Calculated properties

Crystal & Space group & Case & Method & Remark & Result \\
\hline
Al3CuCo4 & R-3m & - & SevenNet-l3i5 (machine-learned potential) & - & elastic constant C44 71.58 GPa; Poisson's ratio (Hill average) 0.315; longitudinal speed of sound in a polycrystal 6.687 km/s; transverse speed of sound in a polycrystal 3.473 km/s; elastic Debye temperature 513.8 K \\
CuMoO4 (copper(II) molybdate) & P2/c & - & HSE06 & - & calculated band gap 2.1 eV \\
MoTi3C4 & R-3m & - & PET-MAD-S 1.6 (machine-learned potential) & - & bulk modulus 251 GPa \\
AlFeGe & I4mm & - & TPSS & - & net magnetic moment 0.3 μB/atom \\
Zn3CdO4 & P-4m2 & - & LDA & - & volume 12 Å³/atom \\
K2NbCl2Br4 & C2/m & at 1 GPa & r2SCAN & - & volume 29 Å³/atom \\
AlRhRuTi & F-43m & - & r2SCAN & - & longitudinal speed of sound in a polycrystal 6.967 km/s; transverse speed of sound in a polycrystal 4.002 km/s; elastic Debye temperature 551.0 K \\
Ga2SSe2 & C2/m & on the lattice of Sc2SSe2 & PBEsol & - & calculated band gap 0.3 eV \\
Lu3ScGe4 & Cm & +1% biaxial strain in the (010) plane & PBEsol & - & density of states within about 0.2 eV of the Fermi level 0.443 states/eV per atom; energy relative to the unstrained cell 2.427 meV/atom; mean in-plane stress, positive in tension 1.883 GPa \\
Lu2SbO2 & I4/mmm & - & BLYP & - & density of states within about 0.2 eV of the Fermi level 0.124 states/eV per atom \\
CuGdO3 & R-3c & - & HSE06 & - & density of states within about 0.2 eV of the Fermi level 0.192 states/eV per atom; spin polarisation near the Fermi level -8.34 %; largest spin moment on one atom 6.871 μB \\
BiIn5Ag2Ni2 & P3m1 & - & PET-OMat-S (machine-learned potential) & - & shear modulus (Hill average) 14.59 GPa; Young's modulus (Hill average) 40.52 GPa; elastic constant C11 87.73 GPa; elastic constant C12 60.07 GPa; elastic constant C13 44.71 GPa; elastic constant C33 77.89 GPa \\
InPdAu2 & I4/mmm & - & PBEsol & - & calculated band gap 0.0 eV \\
Cd3Hg2Se4Te & Imm2 & +2% biaxial strain in the (100) plane, other dimensions held & r2SCAN & - & energy relative to the unstrained cell 7.363 meV/atom; mean in-plane stress, positive in tension 2.013 GPa \\
RbGeTe2 & I4/mcm & - & r2SCAN & - & density 4.912 g/cm³; mean distance to the nearest neighbour 2.954 Å; lattice constant a 8.881 Å; lattice constant c 7.085 Å; mean distance from the Ge site to its 4 nearest neighbours 2.758 Å \\
Te2SeSO8 & Cm & -2.4% uniaxial strain along [100], other dimensions held & PBEsol & - & mean electron effective mass 0.50 m_e \\
GaRhLi2 & F-43m & +2.4% biaxial strain in the (001) plane & rev-vdW-DF2 & doubtful & energy relative to the unstrained cell 4.644 meV/atom \\
LuAlLa2O6 & Pm & -1% uniaxial strain along [001] & WC & - & mean electron effective mass 0.55 m_e \\
MnIr2Ge & Fm-3m & on the lattice of ZnIr2Ge & PBEsol & - & density of states within about 0.2 eV of the Fermi level 0.593 states/eV per atom; mean Fermi velocity 3.234 10⁵ m/s; spin polarisation near the Fermi level 10.94 %; elastic constant C11 203.9 GPa; elastic constant C12 291.1 GPa; elastic constant C44 106.7 GPa \\
CCl3F3Si & C2/m & +1.6% uniaxial strain along [100] & HSE06+D3 & - & calculated band gap 7.9 eV \\
PbSb2O6-type nickel antimonate & - & at 1.5 GPa & LDA & - & net magnetic moment 0.2 μB/atom \\
SnAg3 & Fm-3m & - & r2SCAN-L & - & density of states within about 0.2 eV of the Fermi level 0.230 states/eV per atom; mean Fermi velocity 11.38 10⁵ m/s \\
KSbF6 (potassium hexafluoroantimonate(V)) & R-3 & - & r2SCAN & - & formation energy -2.8 eV/atom \\
V4SSe6Te & Cm & - & rev-vdW-DF2 & - & density of states within about 0.4 eV of the Fermi level 0.538 states/eV per atom; spin polarisation near the Fermi level -17.36 %; largest spin moment on one atom 0.860 μB \\